First-principles data

Crystal & Space group & Method & Pressure coefficient of the mean refractive index [10⁻³ per GPa] & Maximum stress-optic coefficient [per TPa] & Maximum M_2 (longitudinal acoustic mode) [10⁻¹⁵ s³/kg] & max. Brillouin FOM (n⁷p²/ρv) [10⁻⁹ m² s/kg] \\
\hline
RhOF & Pmn21 & DFT (r2SCAN) & -20.47 & 49.9 & 217.91 & 4344.2 \\
Rb2S3 & Cmc2_1 & r²SCAN+rVV10 & 50.26 & 28.4 & 72.15 & 1280.9 \\
ordered Sn2.5Si0.5O6P & Iba2 & r²SCAN+rVV10 & 47.87 & 13.32 & 36.78 & 634 \\
BaBiO2Cl & Cmcm & r²SCAN+rVV10 & 15.24 & 10.1 & 15.7 & 264 \\
Ba2PCl & R-3m & DFT (r2SCAN) & 33.06 & 16.53 & 70.15 & 1139.5 \\
Ba2AsBr & R-3m & r²SCAN+rVV10 & 36.07 & 14.67 & 81.37 & 1079 \\
CsInTe2 & I4/mcm & r²SCAN+rVV10 & 63.93 & 74.4 & 170.28 & 1644.1 \\
K2SiTe3 & P-1 & DFT (r2SCAN) & 110.07 & 90.5 & 398.08 & 2291.8 \\
Li2GeP2 & Fdd2 & DFT (r2SCAN) & 4.23 & 43.07 & 8.58 & 514.1 \\
Pb2OF2 & P4_2/nmc & r²SCAN+rVV10 & 24.69 & 11.7 & 27.93 & 391.2 \\
Cs3CdI5 & I4/mcm & r²SCAN+rVV10 & 63.89 & 12 & 70.69 & 427.4 \\
Cs2SnBr6 & P-3m1 & r²SCAN+rVV10 & 56.93 & 36.3 & 103.63 & 662.6 \\